[PBEsol] silica (SiO2) (No. 33): Debye characteristic temperature from elastic data = 489.5 K [experiment: SiO2 (amorphous): Debye temperature = 495 K (from elastic constants, low-temperature limit)]
[SevenNet-0 (machine-learned potential)] OS2Y2 (No. 72): Debye characteristic temperature from elastic data = 319.2 K
[PBEsol] BaSiSe3 (C2/m): Debye characteristic temperature from elastic data = 168.1 K
[PET-OMat-S (machine-learned potential)] Au2CuLa3Pt6 (No. 12): Debye characteristic temperature from elastic data = 151.2 K